| compound | system | method | remark | result |
|---|---|---|---|---|
| Si₂H₆* decomposition to SiH₃SiH₂* and H* on the (110) face of molybdenum carrying 2.3 acetylacetonate groups per square nanometer | 1.75 nm² cell, acac: acetylacetonate | rev-vdW-DF2 | this method missed its lab check on clean surfaces' barriers; the layer has a lower arrangement that the search missed; further bonds break past the saddle | ETS − E(gas-phase reactant) -1.62 eV |
| Rh(hfac)(CO)₂* → Rh(hfac)(CO)* + CO* on Rh(111) + 15.9 Zn/nm² | 1.57 nm² cell, hfac: hexafluoroacetylacetonate | RPBE//rev-vdW-DF2 | the barrier may be too high, as the path starts above the reactants' lowest state | ETS − E(gas-phase reactant) 1.55 eV; transition-state destabilisation relative to the clean surface, both energies referenced to the gas (positive = less stable) 1.69 eV |
| reaction HI* → H* + I* on Ru(0001) precovered with 1.3 PhEt per nm² | 1.59 nm² cell, PhEt: ethylbenzene | r²SCAN+rVV10//rev-vdW-DF2 | the same calculation in rev-vdW-DF2 missed its lab check on clean surfaces' barriers; any barrier to entering the layer is left out | ETS − E(gas-phase reactant) -0.70 eV |
| Ir(acac)(CO)₂(ads) → Ir(CO)₂(ads) + acac(ads) on Ir(211) at a precoverage of 5.5 H nm⁻² | 1.82 nm² cell, acac: acetylacetonate | r²SCAN+rVV10//rev-vdW-DF2 | the same calculation in rev-vdW-DF2 missed its lab check on clean surfaces' barriers | ETS − E(gas-phase reactant) -3.22 eV; transition-state destabilisation relative to the clean surface, both energies referenced to the gas (positive = less stable) 1.77 eV |